Formula; Symmetry; Case; Functional; Result
La10In3Sn3; No. 189; 119Sn nuclear gamma resonance (NGR) spectrum; r2SCAN; "Sn isomer shift relative to CaSnO3 or SnO2 1.87 mm/s; quadrupolar splitting for Sn 0.69 mm/s; Vzz(Sn) 7.27 ×10²¹ V/m²; (Vxx − Vyy)/Vzz at the Sn site 0.98"
ordered Hg0.2Cd0.8Se; No. 156; -; r2SCAN+rVV10; splitting of the top two valence bands 0.00 eV
CrNi5As; No. 123; -; r2SCAN; "average Bader volume per Cr atom 10.0 Å³; average Bader volume per Ni atom 11.7 Å³; average Bader volume per As atom 15.1 Å³"
Mg3Pd2Zn4; No. 12; -; r2SCAN; enthalpy of formation -0.40 eV per atom